DFT results

- monoclinic HfO2 (P21/c), Nb on Hf's site next to S on O's site, charge 0, spin 1/2, on the O site with 3 Hf at a mean 2.08 Å, about C1 symmetry, nucleus: S with 1 Nb at 2.31 Å and 2 Hf at 2.38 to 2.53 Å, part of the defect, 2.31 Å from the atom with the most spin: HSE06 (remark: the sign means little, as η is near 1) quadrupole coupling eQVzz/h of ³³S -7.30 MHz, field-gradient asymmetry η 0.94
- AlN, (Li_Al–S_N) defect complex, charge +2, spin 3/2, about C3v symmetry, nucleus: S with 3 Al at 2.27 Å and 1 Li at 2.30 Å, part of the defect, 2.98 Å from the atom with the most spin: HSE06 (remark: the ground state is unsure) quadrupole coupling eQVzz/h of ³³S -3.71 MHz, field-gradient asymmetry η 0.00, net spin on the atom (in its Voronoi cell) 0.168 electrons, net s spin on the atom (in its PAW sphere) 0.017 electrons, net p spin on the atom (in its PAW sphere) 0.113 electrons, net d spin on the atom (in its PAW sphere) 0.003 electrons